Calculated properties

M-phase (P21/c) ZrO<sub>2</sub> (011) film with 6 layers of metal ions and vacuum on both sides, uncovered surfaces by one-shot HSE06 on r²SCAN+rVV10 orbitals and geometries (remark: not checked against measurements; the k-mesh can miss a band edge) → mean electron affinity χ of the two faces, referenced to the bulk conduction band minimum 1.69 eV
Ge-alloyed polar Pca2₁ Hf<sub>0.5</sub>Zr<sub>0.5</sub>O<sub>2</sub> with Ge on 6.25% of cation sites, 0 GPa, Hf<sub>15</sub>Zr<sub>15</sub>Ge<sub>2</sub>O<sub>64</sub> quasirandom supercell, single configuration by PBEsol (remark: not checked against measurements) → lattice parameter a 5.267 angstrom, b-axis length 5.014 angstrom, unit-cell dimension along the c axis 5.045 angstrom
aqueous cleavage of the Si-Si bond of SiH2(OH)-SiH2BH3⁻ (a cluster model of boron-doped silicon) by OH⁻, 3 added explicit waters, c(etchant) = 1 mol/L, along the associative path by ωB97M-V/SMD//B3LYP-D4 (remark: this method missed its lab check; continuum solvation is poor at so high a charge) → relative Gibbs energy of the post-reaction complex (25 °C, separated reactants as zero) -110.5 kJ/mol
In-Ga-Zn oxide (amorphous, 2:2:1 metal atomic ratio), O atom (bonded to 3 Ga; 2.74 Å from the defect) at interstitial H (charge +1; as a hydroxyl; nearest metals Ga at 2.5 Å, In at 2.7 Å, Ga at 2.8 Å, Zn at 2.8 Å and In at 2.9 Å) by LAK on r²SCAN geometries (remark: such values missed their lab check; a learned potential made the glass) → ¹⁷O quadrupole coupling constant (C_Q) -2.66 MHz
reaction (EtCp)* → cyclo[C(CHCH3)CHCHCHCH]* + H* on Al/Ir-terminated IrAl(110) by r²SCAN+rVV10//rev-vdW-DF2 (remark: the same calculation in rev-vdW-DF2 missed its lab check) → activation energy from the adsorbed reactant 0.16 eV
isolated neutral Mn–Ir diatomic system, pair energy minus the sum of the isolated-atom energies, lowest state found by scalar-relativistic CCSD(T) (remark: not checked against measurements; lacks spin-orbit coupling, which matters here; less sure, as one determinant describes the pair poorly) → interaction energy at a separation of 1.8 Å 0.670 eV
single O-for-Cl substitution in a free-standing monolayer of beta-ZrNCl by dielectric-dependent range-separated hybrid r²SCAN (remark: one charge is never the lowest in HSE06 (negative U); such values missed their lab check) → transition level ε(+/0) measured from the VBM 1.67 eV, transition level ε(+/0) measured down from the CBM 2.21 eV, (+1/0) charge transition level relative to the vacuum level -6.29 eV, transition level ε(0/-) measured from the VBM 0.91 eV, transition level ε(0/-) measured down from the CBM 2.97 eV, (0/-1) charge transition level relative to the vacuum level -7.06 eV
bare Ir(111), C atom (bonded to O and Mo, and to Ir of the surface; one of 3 alike) of intact adsorbed Mo(CO)6, coverage 0.98 per nm² by r²SCAN+rVV10 (remark: at best metastable, as a reacted form is lower) → carbon–oxygen bond length 1.17 angstrom, carbon–molybdenum bond length 2.34 angstrom, bond length between adsorbate C and surface Ir 1.93 angstrom, height above the topmost non-hydrogen atom of the adsorbate-free surface 2.0 angstrom
amorphous In<sub>2</sub>O<sub>3</sub>, O atom (bonded to 3 In; 2.78 Å from the defect) at interstitial H (charge -1; as H on metal; nearest metals In at 1.8 Å, In at 2.0 Å, In at 3.1 Å, In at 3.4 Å and In at 3.4 Å) by HSE06 on r²SCAN geometries (remark: such values missed their lab check; a learned potential made the glass; usually not the lowest form at this charge; includes a lasting rearrangement of the glass) → ¹⁷O quadrupole coupling constant (C_Q) 5.43 MHz
clean TiN(100), Mo(C6H6)2 adsorbed on a full inhibitor layer of bis(dimethylamino)dimethylsilane (bound by SiMe2(NMe2)2 → SiC4H12N* + C2H6N*; 1.1 per nm²), lateral cell area: 1.78 nm² by optB88-vdW//r²SCAN+rVV10 (remark: not checked against measurements; a structure isn't fully relaxed; its electronic state is in doubt) → adsorption energy for molecular (undissociated) adsorption, negative if favourable -0.84 eV
amorphous InGaZnO4 with 6.9 OH per nm², etch step *Zn + *OH + HBr(g) → *Zn-Br + H2O(g) (HBr turning OH into H2O, with its Br going to Zn), 1.16 nm² cell by rev-vdW-DF2//r²SCAN+rVV10 (remark: not checked against measurements; no saddle was found; one patch of a glass that a learned potential made; the surface is metastable, as it has a lower form) → overall activation energy with desorption included, taken as the largest climb from any state to a later one 0.07 eV
amorphous indium gallium oxide with an atomic In:Ga ratio of 1:2, Ga atom (bonded to 6 O; 3.71 Å from the defect) at an O vacancy holding one H (charge -1; as H on metal; the missing O was bonded to 2 In and 1 Ga; nearest metals Ga at 1.5 Å, In at 2.0 Å, In at 2.4 Å, Ga at 3.0 Å and Ga at 3.4 Å) by HSE06 on r²SCAN geometries (remark: such values missed their lab check; a learned potential made the glass; metals trap two of the electrons, and in HSE06 such forms are almost never as stable as charge +1) → nuclear quadrupole coupling constant C_Q of ⁷¹Ga -20.5 MHz
reaction Co(Me-amd)2* → Co(Me-amd)* + Me-amd* on Co/Si-terminated CoSi(100), Me-amd: N,N'-dimethylacetamidinate by r²SCAN+rVV10//rev-vdW-DF2 (remark: this method puts whole depositions too far uphill; the energy of spin polarization is rev-vdW-DF2's; may be bound too weakly, as this method favours another spin; the slab's lower magnetic state isn't used) → reaction energy relative to isolated adsorbed species, without coadsorbate interactions -0.19 eV
Si, molybdenum interstitial defect, spin-polarized, total moment 1 μB at charge state +1 and 0 μB at charge state 0 by HISS (remark: other motions may carry the capture; such barriers missed their lab check, and real ones can be far lower) → nonradiative electron capture barrier in the Marcus approximation, charge state +1 before capture 1.68 eV
NH<sub>2</sub> adlayer on the N-terminated ε-TaN(10-11) surface, simulation cell of 1.12 nm² in the surface plane by r²SCAN+rVV10//rev-vdW-DF2 (remark: not checked against measurements; the surface itself rearranges) → mean formation energy per adsorbate at 11.6 per nm², against NH<sub>3</sub>(g) and H<sub>2</sub>(g) -0.89 eV
CrP<sub>2</sub> (C2/m), r2SCAN-optimized geometry with lattice parameters b < c < a by HSE06 + Boltzmann transport with a constant mean free path (remark: not checked against measurements) → transverse orbital magnetoresistance Δρ/ρ at Bλ = 100 T nm (averaged over three axes) 0.47 %, transverse orbital magnetoresistance Δρ/ρ at Bλ = 1000 T nm (averaged over three axes) 32 %, longitudinal Lorentz-force magnetoresistance Δρ/ρ<sub>0</sub> (three-axis mean, B × mean free path = 100 T nm) 0.17 %, longitudinal Lorentz-force magnetoresistance Δρ/ρ<sub>0</sub> (three-axis mean, B × mean free path = 1000 T nm) 6.2 %
unsupported 6-cation-layer (100) slab cleaved from ferroelectric o-HfO<sub>2</sub> (Pca21), polar axis along c, 1 O per surface replaced by 2 F each, per 25 Å² cell by HSE06 on r²SCAN+rVV10 geometries (remark: not checked against measurements) → E<sub>surf</sub> (mean of both faces, relative to the crystal and free HF and H2O at 0 K) -0.01 J/m2, energy measured from bulk monoclinic (P21/c) and reservoirs of free HF and H<sub>2</sub>O at 0 K 69.7 meV per cation, bulk energy of the parent phase with respect to monoclinic P21/c bulk 72.4 meV per cation, reaction energy ΔE<sub>r</sub> of the pristine film with HF, releasing H<sub>2</sub>O, per O replaced by 2 F (negative if favourable) -2.421 eV, absolute vacuum-level difference between the two surfaces 0.00 eV, shift in bulk-based ionization potential from the bare-slab value (averaged over both surfaces) 0.31 eV
corundum (Al<sub>2</sub>O<sub>3</sub>), palladium on the aluminum site, energetically preferred configuration in each charge state by HSE06 (remark: not checked against measurements) → ΔE<sub>form</sub> at ε<sub>vol</sub> = -1.5% (hydrostatic), q = +1, E<sub>F</sub> at VBM 128 meV, ΔE<sub>form</sub> at ε<sub>vol</sub> = +1.5% (hydrostatic), q = +1, E<sub>F</sub> at VBM -123 meV, strain-induced shift in formation energy under -2% in-plane biaxial strain on (001), q = +1, E<sub>F</sub> = E<sub>VBM</sub> 324 meV, strain-induced shift in formation energy under +2% in-plane biaxial strain on (001), q = +1, E<sub>F</sub> = E<sub>VBM</sub> -112 meV, strain-induced shift in formation energy for the lowest-energy defect orientation, uniaxial stress along [100], -1% strain, q = +1, E<sub>F</sub> = E<sub>VBM</sub> 58 meV, strain-induced shift in formation energy for the lowest-energy defect orientation, uniaxial stress along [100], +1% strain, q = +1, E<sub>F</sub> = E<sub>VBM</sub> -18 meV
RuSi (Pm-3m), ruthenium vacancy defect by r²SCAN + dilute-defect thermodynamics (remark: this method missed its lab check on diffusion in compounds) → apparent defect formation energy at 300 °C, stoichiometric composition 0.46 eV, effective defect formation energy E<sub>f</sub>,eff from the local Arrhenius slope of concentration at 300 °C, off-stoichiometric with 0.2 at.% excess Ru 0.90 eV, effective defect formation energy E<sub>f</sub>,eff from the local Arrhenius slope of concentration at 300 °C, off-stoichiometric with 0.2 at.% excess Si 0.01 eV
SiH<sub>2</sub>I<sub>2</sub>(ads) on Si-terminated t-MoSi<sub>2</sub>(112) with preadsorbed Si (16.9 nm⁻²), simulation cell of 1.24 nm² in the surface plane by rev-vdW-DF2 (remark: the surface itself rearranges; the layer rearranges into a lower form than its reference; the layer has a lower arrangement that the search missed) → I-Si bond length of the adsorbed species 2.47 angstrom, Si-H bond length of the adsorbed species 1.49 angstrom
MoO<sub>2</sub>Br<sub>2</sub>(ads) on Mo(111) by rev-vdW-DF2 (remark: this method missed its lab check on binding energies) → Gibbs free energy change on adsorption (harmonic) at 200 °C and 10 Pa -5.01 eV, Gibbs free energy change on adsorption (harmonic) at 300 °C and 10 Pa -4.72 eV, Gibbs free energy change on adsorption (harmonic) at 400 °C and 10 Pa -4.43 eV
wurtzite GaN with Nd on 25% of the cation sites, stress-free, one quasi-random Ga36Nd12N48 cell by r2SCAN (remark: not checked against measurements) → c-axis longitudinal acoustic velocity with piezoelectric stiffening 6.41 km s⁻¹
the reaction CH3CH2CH2CH2* → CH3CH2CH2CH* + H* on Ni/Si-terminated NiSi(010) (axes b < a < c) by r²SCAN+rVV10//rev-vdW-DF2 (remark: the same calculation in rev-vdW-DF2 missed its lab check) → activation energy from the adsorbed reactant 1.49 eV
perovskite (CaTiO<sub>3</sub>)_8 containing 7 substitutional Hf at Ti positions, one special quasirandom structure, stress-free geometry, space group P-1, pseudocubic a ≤ b ≤ c, mechanically clamped single domain at 0 K by r²SCAN+rVV10 with PBEsol's Born charges and ε∞ (remark: not checked against measurements; r2SCAN+rVV10 overestimates undoped CaTiO3's permittivity) → dielectric constant along a between fields of ±1 MV/cm 46.3, induced dipole moment per unit volume along a at 1 MV/cm 4.01 μC/cm2, ESD at 1 MV/cm along a 1.98 J/cm³
gas-phase dissociative ionization e⁻ + AlMeBr → AlBr + CH3⁺ + 2 e⁻ by r²SCAN-D4//ωB97X-D3(BJ) (remark: not checked against measurements) → thermochemical threshold at 0 K 11.76 eV
pristine (0001) facet of h-La<sub>2</sub>O<sub>3</sub>, reaction La* + NbF5(g) → [1 Nb in La's place, with 2 F adsorbed]* + LaF3(g) at a top La atom (originally bonded to 6 O), lateral cell area of 1.20 nm² by RPBE//r²SCAN+rVV10 (remark: not checked against measurements) → ΔE of the conversion reaction -2.02 eV
monoclinic HfO2(010) between Pt(111) electrodes, O atom (bonded to 4 Hf at 2.07 to 2.33 Å; 4.1 Å into the monoclinic HfO2(010) from the electrode's outer plane) in a stack by r²SCAN ΔSCF (remark: atoms' shifts narrowly missed their lab check; one small model of the interface; the shift's zero is unsure by a few tenths of an eV) → ΔE<sub>B</sub>(O 1s) relative to the m-HfO<sub>2</sub>(010) average taken 3–5.5 Å from the metal electrode 0.29 eV
gas-phase cleavage of Ge(GeH<sub>3</sub>)Cl<sub>3</sub>⁺ into GeCl<sub>3</sub> and GeH<sub>3</sub> with charge retention on GeH<sub>3</sub> by ωB97M-V//ωB97X-D3(BJ) (remark: not checked against measurements) → dissociation energy at 0 K 0.91 eV
In-Ga-Zn oxide (amorphous, 4:1:1 metal atomic ratio), In atom (bonded to 5 O; 2.60 Å from the defect) at an O vacancy holding two H (charge +2; as one H on metal and a hydroxyl; the missing O was bonded to 3 In and 1 Zn; nearest metals Zn at 1.9 Å, In at 2.1 Å, In at 2.2 Å, In at 2.4 Å and In at 3.6 Å) by r2SCAN (remark: such values missed their lab check, which had only other elements; a learned potential made the glass) → ¹¹⁵In C_Q -206 MHz, asymmetry parameter of the nuclear quadrupole interaction 0.86
an isolated pair of neutral Mg and La atoms, lowest electronic state found, relative to the separate atoms by scalar-relativistic ωB97M-V (remark: not checked against measurements) → interaction energy at a separation of 1.2 Å 63.61 eV, interaction energy at a separation of 1.3 Å 46.37 eV, interaction energy at a separation of 1.4 Å 33.25 eV, interaction energy at a separation of 1.5 Å 23.73 eV, interaction energy at a separation of 1.6 Å 16.83 eV, interaction energy at a separation of 1.8 Å 8.690 eV
gas-phase abstraction from VOCl<sub>3</sub> by SiH<sub>3</sub> to form VOCl<sub>2</sub> and SiH<sub>3</sub>Cl by PW6B95-D3(BJ)//ωB97X-D3(BJ) (remark: the same calculation in ωB97M-V missed its lab check on transition metals' reaction enthalpies) → enthalpy change from reactants to products at 298 K -151.5 kJ/mol
Mn on W's site beside a vacancy of Se in free-standing monolayer 2H-WSe2 by HSE06 (remark: such values missed their lab check) → transition level ε(-/2-) measured from the VBM 2.24 eV, transition level ε(-/2-) measured down from the CBM -0.16 eV, (-1/-2) charge transition level relative to the vacuum level -3.24 eV